Simulation summary

transition-state theory on optB88-vdW//r2SCAN+rVV10 run on clean W(110) surface, reaction SiMe2Cl2 → SiC2H6* + Cl* + Cl* (in which further bonds part too; SiMe2Cl2 = dichlorodimethylsilane), A = 1.13 nm², P = 10 Pa (remark: r2SCAN+rVV10 missed its lab check on sticking probabilities; other bonds change too) finished: log10 of the reverse rate constant in s⁻¹ at 250 °C = -12.1
transition-state theory on HSE06-D3(BJ)//r2SCAN+rVV10 run on amorphous HfO₂ surface bearing 6.7 OH groups per nm², reaction O-H* + Hf(NEtMe)4 → O-Hf(NEtMe)3* + HNEtMe (Hf(NEtMe)4 = tetrakis(ethylmethylamido)hafnium) at a full inhibitor layer of acetylacetone (enol) (bound by Hacac + OH* → C5H7O2* + H2O; 3.3 per nm²), A = 1.19 nm², P = 10 Pa (remark: not checked against measurements; a surface atom is drawn up, over an unknown barrier; an unconfirmed saddle; one patch of a glass that a learned potential made; with estimated vibrations) finished: log10 of the reverse rate constant in s⁻¹ at 250 °C = 5.4, log10 of the reaction probability at 250 °C = -24.1
transition-state theory on rev-vdW-DF2//r2SCAN+rVV10 run on bare Mo(110), reaction Mo(cht)(CO)3 → Mo(cht)(CO)2* + CO* (Mo(cht)(CO)3 = tricarbonyl(cycloheptatriene)molybdenum) at a full inhibitor layer of pyridine (bound by pyridine → C5H4N* + ½ H2; 4.6 per nm²), less one molecule per cell,, 1.54 nm² cell, gas at 10 Pa (remark: not checked against measurements; a spectator ligand has slipped on or left its metal; from a constrained structure, not a true saddle; the inhibitors move aside, over an unknown barrier; the top may be a constrained point on the way into the layer; with estimated vibrations) finished: log10 of the reverse rate constant in s⁻¹ at 250 °C = -9.7
transition-state theory on r2SCAN+rVV10 run on H/O/TiN(111) with a full O layer on the next-layer N sites and an H:O ratio of 1:3, H sitting on O, reaction O-H* + Hf(NMe2)4 → O-Hf(NMe2)3* + HNMe2 (Hf(NMe2)4 = tetrakis(dimethylamido)hafnium) at a full inhibitor layer of trimethoxy(propyl)silane (bound by Si(nPr)(OMe)3 + H* → SiC5H13O2* + CH4O; 1.8 per nm²), A = 1.62 nm², P = 10 Pa (remark: not checked against measurements; a surface atom is drawn up, over an unknown barrier; an unconfirmed saddle; with estimated vibrations) finished: log10 of the reverse rate constant in s⁻¹ at 250 °C = 8.0
transition-state theory on r2SCAN+rVV10 run on bare Ru(0001), reaction RuCp2 → C10H9Ru* + H* (by C-H scission; RuCp2 = bis(cyclopentadienyl)ruthenium) at a full inhibitor layer of (dimethylamino)trimethylsilane (bound by SiMe3(NMe2) → SiC5H14N* + ½ H2; 1.9 per nm²), less one molecule per cell,, 1.57 nm² cell, gas at 10 Pa (remark: not checked against measurements; other bonds change too; the inhibitors move aside, over an unknown barrier; with estimated vibrations) finished: log10 of the reverse rate constant in s⁻¹ at 250 °C = 8.8, log10 of the reaction probability at 250 °C = 0.0
transition-state theory on optB88-vdW//r2SCAN+rVV10 run on wurtzite CoO(0001) with 5.7 bridging OH per nm² (a model of cobalt's native oxide), reaction MoCl5 → MoCl4* + Cl*, 1.40 nm² cell, gas at 10 Pa (remark: r2SCAN+rVV10 missed its lab check on sticking probabilities; a higher saddle may lie on the way; a lower path may exist; its electronic state is in doubt; other bonds change too; this method nearly closes the oxide's gap) finished: log10 of the reverse rate constant in s⁻¹ at 250 °C = 11.1
transition-state theory on HSE06-D3(BJ)//r2SCAN+rVV10 run on (0001) surface of β-Si₃N₄ with 6.0 OH and 6.0 NH groups per square nanometre, reaction O-H* + HfCl4 → O-HfCl3* + HCl, A = 1.50 nm², P = 10 Pa (remark: r2SCAN+rVV10 missed its lab check on sticking probabilities; a lower path may exist; the slab has a lower form) finished: log10 of the reverse rate constant in s⁻¹ at 250 °C = 8.2, log10 of the reaction probability at 250 °C = -5.8
transition-state theory on optB88-vdW//r2SCAN+rVV10 run on amorphous Al2O3 with 7.2 OH per nm², reaction [C6H5N]H* + Ru(EtCp)2 → [C6H5N]Ru(EtCp)* + EtCpH (Ru(EtCp)2 = bis(ethylcyclopentadienyl)ruthenium) at a full inhibitor layer of aniline (bound by aniline + OH* → C6H6N* + H2O; 4.5 per nm²), less one molecule per cell,, 1.11 nm² cell, gas at 10 Pa (remark: not checked against measurements; a higher saddle may lie on the way; one patch of a glass that a learned potential made; the slab has a lower form; with estimated vibrations) finished: log10 of the reverse rate constant in s⁻¹ at 250 °C = 3.7, log10 of the reaction probability at 250 °C = -34.0
transition-state theory on optB88-vdW//r2SCAN+rVV10 run on bare C54-TiSi2(001), reaction Hf(NMe2)4 → C8H23HfN4* + H* (by C-H scission; Hf(NMe2)4 = tetrakis(dimethylamido)hafnium) at a full inhibitor layer of acetylacetone (enol) (bound by Hacac → C5H7O2* + H*; 2.6 per nm²), 1.57 nm² cell, gas at 10 Pa (remark: not checked against measurements; other bonds change too; the slab has a lower form; with estimated vibrations) finished: log10 of the reverse rate constant in s⁻¹ at 250 °C = -2.0
transition-state theory on rev-vdW-DF2//r2SCAN+rVV10 run on clean Cu(111) surface, reaction [C4H9O3P]H* + Hf(NEtMe)4 → [C4H9O3P]Hf(NEtMe)3* + HNEtMe (Hf(NEtMe)4 = tetrakis(ethylmethylamido)hafnium) at a full inhibitor layer of butylphosphonic acid (bound by BuPO3H2 → PC4H10O3* + ½ H2; 5.4 per nm²), less one molecule per cell,, A = 1.48 nm², P = 10 Pa (remark: not checked against measurements; a chelated product may be lower; a product has no bond to the surface, and might desorb; an unconfirmed saddle; the reference layer relaxed to a lower form; with estimated vibrations) finished: log10 of the reverse rate constant in s⁻¹ at 250 °C = 0.1
transition-state theory on HSE06-D3(BJ)//r2SCAN+rVV10 run on a-MoO₃ with 4.1 OH/nm² (Mo native oxide model), reaction O-H* + Ru(chd)(CO)3 → O-Ru(CO)3(chd·H)* (Ru(chd)(CO)3 = tricarbonyl(1,3-cyclohexadiene)ruthenium), A = 1.46 nm², P = 10 Pa (remark: r2SCAN+rVV10 missed its lab check on sticking probabilities; one patch of a glass that a learned potential made; with estimated vibrations) finished: log10 of the reverse rate constant in s⁻¹ at 250 °C = 3.6
transition-state theory on rev-vdW-DF2//r2SCAN+rVV10 run on m-ZrO₂(1̄11) hydroxylated with 4.5 bridging OH nm⁻², reaction O-H* + HfCp2Cl2 → O-Hf(C5H5)Cl2* + CpH (HfCp2Cl2 = dichlorobis(cyclopentadienyl)hafnium), A = 1.33 nm², P = 10 Pa (remark: this method missed its lab check on sticking probabilities; a higher saddle may lie on the way; a lower path may exist; other bonds change too; with estimated vibrations) finished: log10 of the reverse rate constant in s⁻¹ at 250 °C = 9.1, log10 of the reaction probability at 250 °C = -4.8
transition-state theory on r2SCAN+rVV10 run on amorphous SiO₂ surface bearing 4.1 OH groups per nm², reaction O-H* + InCp → O-In* + CpH (InCp = (cyclopentadienyl)indium), A = 1.45 nm², P = 10 Pa (remark: this method missed its lab check on sticking probabilities; one patch of a glass that a learned potential made; the slab has a lower form) finished: log10 of the reverse rate constant in s⁻¹ at 250 °C = 7.8, log10 of the reaction probability at 250 °C = -2.8